When Cd on Ga's site next to Mn on Ga's site in wurtzite GaN (space group P63mc) (charge +1, spin 1, about Cs symmetry, nucleus: Ga with 4 N at 1.93 to 2.04 Å, 3.18 Å from the atom with the most spin) is calculated with hybrid DFT (HSE06), the ⁶⁹Ga quadrupole coupling constant is 26.0 MHz, the EFG asymmetry parameter η is 0.03, the Voronoi spin population of the atom is 0.006 electrons, the net s-electron spin within the atom's projector augmented-wave sphere is 0.003 electrons, the N_p↑ − N_p↓ in the atom's PAW sphere is 0.005 electrons and the atomic d spin population ρ_d (PAW sphere) is -0.001 electrons.

We ran r2SCAN+rVV10 on a surface Ir atom (bonded to H and 9 Ir; level with the adsorbate-free surface's top heavy atom; one of 2 alike) beside the adsorbed product of the step NMe2* → MeN=CH2* + H* (earlier: NMe2 is adsorbed alone) on pristine iridium (111) substrate (surface coverage 0.98 nm⁻²) (remark: the product may have lower forms) and found that its Ir–H bond length is 1.91 Å, its lower end of the Ir–Ir bond-length range is 2.65 Å and its longest Ir–Ir bond is 2.84 Å.

When Co incorporated on the Si sublattice in 3C-SiC (space group #216) (total spin moment of 0 μB in the +1 charge state and 1 μB in the 0 charge state) is calculated with DD-r2SCAN + one-dimensional multiphonon theory with HSE06 coupling (remark: a lower electronic state was found; such values missed their lab check badly, and real capture can be far faster), the hole capture cross section by direct multiphonon emission at 300 K for the defect in charge state 0 is 2.1e-17 cm².

We ran ωB97M-V//r2SCAN+rVV10 on the ligand transfer F* + SiCl3(CH3) → Cl* + SiFCl2(CH3), which hands Cl to a top Sn atom (originally bonded to 6 F) on SnF4 (001) surface (lateral cell area of 1.65 nm²) (remark: r2SCAN+rVV10 missed its lab check on barriers) and found that its barrier height measured from the adsorbed state is 0.91 eV, its transition-state energy relative to the separated reactants is 0.50 eV, its E_a,rev (from the adsorbed products) is 1.82 eV and its overall barrier including desorption (largest rise from any state to a later one) is 0.91 eV.

When Ga incorporated on the Ti sublattice neighboring Al incorporated on the Ti sublattice in rutile (TiO2) (charge -1, spin 1/2, about C1 symmetry, nucleus: Ga with 6 O at 1.94 to 2.06 Å, part of the defect, 2.06 Å from the atom with the most spin) is calculated with r2SCAN on HSE06 geometries (remark: this charge is never the stable one; the isotropic part lacks core polarization; in a test radical the isotropic part was over 25% off the all-electron value), the gallium-69 contact hyperfine constant is -54.5 MHz and the Ga-69 dipolar hyperfine constant A_dip (A∥ = A_iso + 2A_dip) is -0.99 MHz.

When W incorporated on the Hf sublattice neighboring La incorporated on the Zr sublattice in HfZrO4 (space group #7) (polar orthorhombic phase, Hf and Zr in alternate (001) planes, charge -1, spin 1, about C1 symmetry, nucleus: W with 7 O at 1.93 to 2.26 Å, part of the defect and with the most spin) is calculated with r2SCAN on HSE06 geometries, the Voronoi spin population of the atom is 1.453 electrons.

When an O atom (bonded to 3 Ga; 2.85 Å from the defect) at an O vacancy holding one H (charge -1; as H on metal; the missing O was bonded to 2 Ga and 1 Zn; nearest metals Ga at 1.3 Å, Ga at 1.7 Å, Zn at 2.1 Å, Ga at 3.0 Å and Ga at 3.5 Å) in amorphous In-Ga-Zn oxide (In:Ga:Zn = 1:4:1) is calculated with DFT (r2SCAN) (remark: such values missed their lab check; a learned potential made the glass; metals trap two of the electrons, and in HSE06 such forms are almost never as stable as charge +1), the C_Q (e²qQ/h) of ¹⁷O is 6.27 MHz and the EFG asymmetry parameter η is 0.11.

We ran RPBE//r2SCAN+rVV10 on reconstructed clean C54-TiSi2(001) after adsorption of 11.5 N per nm² (lateral cell area of 1.57 nm²) (remark: a rebuilt layer, which a real surface needn't reach) and found that its surface work function is 4.33 eV and its modification-induced work function change, ΔΦ is 0.04 eV.

We ran rev-vdW-DF2 on the band of the O-H stretch of OH bonded to Ga and In (one mode per cell) at the reacting site after the step O-H* + O-HfCl3* → (O)2HfCl2* + HCl (earlier: HfCl4 binds at O-H and loses Cl as HCl) on a-InGaZnO4 surface at a coverage of 6.9 OH/nm² (lateral cell size 1.2 nm²) (remark: one small patch, and a learned potential made the glass; the product may have lower forms) and found that its average bond length for the stretching mode is 0.974 Å.

When the reaction O-WF5* + MeOH → O-WF4(OMe)* + HF (co-reactant's ligand exchange; following O-H* + WF6 → O-WF5* + HF; the grafted W is bonded to one O of the surface) on α-cristobalite SiO2(101) at a hydroxyl coverage of 4.9 nm⁻² (one OH per silanol Si) (periodic cell with a 1.63 nm² cross section) is calculated with HSE06-D3(BJ)//r2SCAN+rVV10 with a ωB97M-V cluster correction (remark: r2SCAN+rVV10 missed its lab check on barriers), the intrinsic activation energy (adsorbed state to transition state) is 1.11 eV, the transition-state energy relative to the separated reactants is 0.28 eV and the E_a,rev (from adsorbed products) is 0.89 eV.

We ran DFT (r2SCAN) on migration of the Cd interstitial in HfC (space group #225) and found that its Q_B(Cd, TS) from Bader charge analysis is 0.28 e, its magnetic moment of Cd at the transition state is 0 μB, its relaxation volume ΔV_rel at the transition state is 28.6 Å^3, its closest Cd-C contact in the saddle-point configuration is 1.99 Å and its closest Cd-Hf contact in the saddle-point configuration is 2.30 Å.

We ran optB86b-vdW on r2SCAN geometries on Cr incorporated on the Ti sublattice in Ti3SiC2 (space group #194) (most favorable crystallographically distinct site) (remark: not checked against measurements) and found that its solution energy of Cr relative to bulk Cr and bulk Ti is 1.64 eV.